We ran HSE06 on substitutional sulfur on the nitrogen site adjacent to substitutional titanium on the aluminum site (S_N–Ti_Al) in AlN (charge +1, spin 1/2, about Cs symmetry, nucleus: Al with 4 N at 1.86 to 1.91 Å, 3.26 Å from the atom with the most spin, mean of 2 alike) (remark: the isotropic part lacks core polarization) and found that its isotropic component of the aluminum-27 hyperfine interaction is 4.79 MHz and its ²⁷Al anisotropic hyperfine constant b (A∥ = a + 2b) is 0.76 MHz.

We ran r²SCAN+rVV10 on the band of the antisymmetric N-H stretch of NH2 bonded to two Mo (2 modes per cell) at the reacting site after the step N2H4 → NH2* + NH2* (N2H4 dissociates at its N-N bond) on bare Mo(110) surface (supercell cross-section 1.1 nm²) (remark: not checked against measurements; the product may have lower forms) and found that its surface-normal component of the infrared intensity per cell is 1.0 km/mol.

When substitutional scandium on the hafnium site adjacent to substitutional yttrium on the hafnium site (Sc_Hf–Y_Hf) in monoclinic HfO2 (space group P21/c) (charge -1, spin 1/2, about C1 symmetry, nucleus: O with 3 Hf at 2.04 to 2.18 Å, 2.7 Å from the atom with the most spin) is calculated with r²SCAN on HSE06 geometries (remark: this charge is never the stable one; the sign means little, as η is near 1), the ¹⁷O C_Q is -1.57 MHz.

We ran r2SCAN on PtAl2 (space group Fm-3m) (fluorite-type structure, under a constant hydrostatic pressure of 8 GPa, in tension along [100], other stresses relaxed, stress and strain counted from the hydrostatic state) (remark: past the first instability in r2SCAN) and found that its transverse strain perpendicular to the loading direction and to [010] at 10% tensile strain is -3.9 %, its transverse strain perpendicular to the loading direction and to [010] at 12.5% tensile strain is -4.9 %, its transverse strain perpendicular to the loading direction and to [010] at 15% tensile strain is -5.8 %, its transverse strain perpendicular to the loading direction and to [010] at 17.5% tensile strain is -6.6 %, its transverse strain perpendicular to the loading direction and to [010] at 20% tensile strain is -7.4 % and its transverse strain perpendicular to the loading direction and to [010] at 22.5% tensile strain is -8.1 %.